- NbZn2Al in P4/mmm, No. 123: r2SCAN+SOC density of states within about 0.2 eV of the Fermi level 0.216 states/eV per atom, mean Fermi velocity 7.101 10⁵ m/s
- ordered Rb0.5Na0.5TlSi in P4mm, No. 99: BEEF-vdW (remark: doubtful) density of states within about 0.2 eV of the Fermi level 0.319 states/eV per atom
- MoIr5 in Cmmm, No. 65, at 8 GPa: PBEsol density of states within about 0.2 eV of the Fermi level 0.711 states/eV per atom
- Ir3Au in R-3m, No. 166, -1% biaxial strain in the (0001) plane: PBEsol density of states within about 0.2 eV of the Fermi level 0.896 states/eV per atom, mean Fermi velocity 5.329 10⁵ m/s, energy relative to the unstrained cell 6.230 meV/atom, mean in-plane stress, positive in tension -6.979 GPa
- Nb2Mn3Ge in R-3m, No. 166: HSE06 density of states within about 0.2 eV of the Fermi level 0.521 states/eV per atom, spin polarisation near the Fermi level -5.78 %, largest spin moment on one atom 4.077 μB
- IrRhZnAl in F-43m, No. 216: PBEsol density of states within about 0.2 eV of the Fermi level 0.253 states/eV per atom, mean Fermi velocity 9.040 10⁵ m/s, shear modulus (Hill average) 110.9 GPa, Young's modulus (Hill average) 286.0 GPa, elastic constant C11 346.5 GPa, elastic constant C12 166.2 GPa
- GdIr2Ga2 in I4/mmm, No. 139, -2% uniaxial strain along [001]: HSE06 density of states within about 0.2 eV of the Fermi level 0.374 states/eV per atom, spin polarisation near the Fermi level -14.49 %, largest spin moment on one atom 7.148 μB, energy relative to the unstrained cell 3.841 meV/atom, uniaxial stress, positive in tension -3.316 GPa
- Mo3S5Te in P3m1, No. 156: rev-vdW-DF2 density of states within about 0.2 eV of the Fermi level 0.371 states/eV per atom